compound & symmetry & case & lab value & theory & remark & result \\
\hline
AgZn$_2$BO$_4$ & I$\bar{4}$2m & - & - & PBEsol, with the gap widened to HSE06's & - & optical dielectric constant ε$_∞$ with the gap opened to match HSE06 4.1; static dielectric constant with the band gap corrected to the HSE06 value 10.6 \\
CuAu-I GaAlAs$_2$ & - & - & - & HSE06 & - & theoretical minimum direct band gap 1.91 eV \\
Zn$_2$TeSe & R3m & - & - & r2SCAN+rVV10 & - & calculated density 5.55 g/cm³; formation energy ΔE$_{cp}$ relative to the most competing phases 31 meV atom⁻¹; cohesive energy 2.79 eV per atom \\
Zr$_3$C$_2$S & P6$_3$/mmc & - & - & r²SCAN & - & mean atomic volume 14.7 Å3/atom \\
ZnAl$_2$O$_4$ spinel & Fd$\bar{3}$m & - & formation enthalpy = -2071 kJ/mol (298 K) & HSE06 & - & ΔE$_f$ -2.76 eV per atom \\
Ba$_2$CuScO$_4$ & P4/mmm & - & - & full matrix elements in PBEsol, on HSE06's bands & - & μ$_n$ computed using full matrix elements 10 cm²/(V s) \\
antiperovskite Cr$_3$GaN & Pm$\bar{3}$m & - & - & GGA-PBEsol & - & net magnetization 0.00 μ_B/atom \\
Al$_2$Si$_2$O$_7$ & C2/c & - & - & G0W0@r2SCAN & - & theoretical min. direct gap (G0W0, incl. SOC) 8.88 eV; theoretical difference between the direct and fundamental band gaps (G0W0+SOC) 0.00 eV \\
LuScO3 & P63cm & - & - & r²SCAN & - & calculated density 6.86 g/cm³; formation energy ΔE$_{cp}$ relative to the most competing phases 40 meV atom⁻¹; cohesive energy 7.16 eV per atom \\
Mn$_3$O$_4$ & I4$_1$/amd & - & - & r2SCAN+U & - & mean free path at which the normalized cumulative κ$_{ph}$ reaches 0.5 at 300 K in r²SCAN+U BTE calculations 59.2 nm; four-phonon contribution to the total scattering rate of heat-carrying phonons at 300 K (BTE, r2SCAN+U) 5.0 %; Δκ$_{lat}$/κ$_{lat}$ on full isotopic enrichment of every element (r2SCAN+U, 300 K) 0.1 % \\
MgCdSi$_2$P$_4$ & I$\bar{4}$ & - & - & Boltzmann equation in r2SCAN+rVV10 & - & off-diagonal fraction κ$_{OD}$/κ$_L$ at 300 K (BTE, r2SCAN) 0.74 %; ratio of largest to smallest principal lattice thermal conductivity at 300 K from the phonon Boltzmann equation at the r²SCAN level 1.13; lowest principal lattice thermal conductivity at 300 K from the phonon Boltzmann equation with r2SCAN force constants 12.52 W/m·K; mean phonon Γ/ω at 300 K (r2SCAN BTE) 0.74 %; Tr(κ$_L$)/3 at 300 K from DFT (r2SCAN) and the Boltzmann transport equation 13.58 W/m·K; orientationally averaged lattice contribution to the thermal conductivity for a crystallite size of 50 nm at 300 K (vdW-corrected r2SCAN) 4.1 W/m·K \\
CaFe2O4-type SrIn$_2$O$_4$ & - & - & - & HSE06 & - & lattice thermal conductivity along the a axis at 300 K from the Boltzmann transport equation with HSE06 5.03 W/m·K; lattice thermal conductivity along the b axis at 300 K from the Boltzmann transport equation with HSE06 9.56 W/m·K; κ$_L$,c (300 K, BTE, HSE06) 4.57 W/m·K; phonon mean free path at 50% cumulative lattice thermal conductivity at 300 K (BTE, HSE06) 30.0 nm; isotropic average of κ$_l$ at 300 K in the absence of isotopic disorder (HSE06 Boltzmann transport calculation) 6.42 W/m·K; four-phonon scattering fraction for heat-carrying phonons at 300 K (BTE, HSE06) 5.0 % \\
Ba$_2$Cu$_3$O$_5$ & Cmmm & - & - & r2SCAN+U & with a line 83% as strong at 441 cm⁻¹ & position of the strongest IR band 528 1/cm \\
La$_2$GdSi$_2$ & P4/mbm & - & - & r²SCAN & - & mean atomic volume 27.2 Å3/atom \\
In3AlAs4 & P-43m & - & - & r²SCAN & - & λ (r2SCAN, 0.1 holes/atom) 0.32; logarithmic average phonon frequency ω$_{log}$ at 0.1 holes per atom in r2SCAN 12.3 meV; r2SCAN-based critical temperature for superconductivity in anisotropic theory under p-type doping of 0.1 holes per atom 0.0 K; r2SCAN superconducting transition temperature at a doping of 0.1 holes per atom 0.0 K \\
Pd8In2Po & P4/mmm & - & - & the Boltzmann equation for a metal (on r2SCAN's electron-phonon coupling, with PBEsol's spin-orbit correction) & - & electron mean free path λ at 300 K (r2SCAN, with any SOC correction) 15.3 nm; phonon-limited electrical resistivity at 300 K 26.89 uOhm cm; r2SCAN square-wire resistivity ρ (w = 8 nm, T = 300 K, any SOC correction included) 70.8 uOhm cm; τ$_{Drude}$ (300 K, r2SCAN, SOC-corrected where applicable) 25.0 fs; r2SCAN electrical resistivity anisotropy ratio (max/min, including any SOC correction) 1.04; phonon-limited resistivity at 300 K along the most conductive direction (r2SCAN, with any spin-orbit correction) 26.25 uOhm cm \\
Ti$_2$Mo$_3$ & R$\bar{3}$m & spin-orbit: if heavy & - & r²SCAN & - & r2SCAN logarithmically averaged phonon energy ħω_log, with the spin-orbit coupling correction if any 19.9 meV; clean-limit London penetration depth (r2SCAN, with any spin-orbit correction) 52 nm; r2SCAN superconducting coherence length in the clean limit, including any spin-orbit correction 133 nm; r2SCAN Fermi-surface spread of the superconducting gap Δ$_k$, including any spin-orbit correction 33 %; λ$_{ep}$⟨(ħω)²⟩ in r²SCAN, including any correction for spin–orbit coupling 289 meV² \\
Na$_3$Ca$_2$Cl$_7$ & Cmc2$_1$ & (100) facet & - & r²SCAN & - & ionization potential 7.36 eV \\
BaAgZn & P6$_3$/mmc & (10$\bar{1}$2) facet & - & r²SCAN & - & workfunction 2.65 eV \\
CuCd2GaSe4 & I-42m & - & - & r²SCAN & - & mean atomic volume 25.2 Å3/atom \\
Ag2ICl2 & Immm & - & - & Boltzmann equation in r2SCAN & - & mean phonon Γ/ω at 300 K (r2SCAN BTE) 9.96 % \\
Mg$_2$SeS & P$\bar{4}$m2 & - & - & HSE06 with spin-orbit coupling & - & electron density-of-states effective mass on the n side 0.26 mₑ; theoretical offset of the lowest direct gap above the band gap 0.00 eV \\
Ta$_2$Co$_6$B & Fm$\bar{3}$m & - & - & r²SCAN & - & shear modulus μ 118 GPa; Young's modulus 304 GPa \\
AlSiCN & Pmn2$_1$ & - & - & r²SCAN & - & optical dielectric constant 5.37; minimum optical phonon frequency at q = 0 252 1/cm; highest optical phonon frequency for q → 0 including the nonanalytic term 984 1/cm; mean polar phonon frequency 700 1/cm \\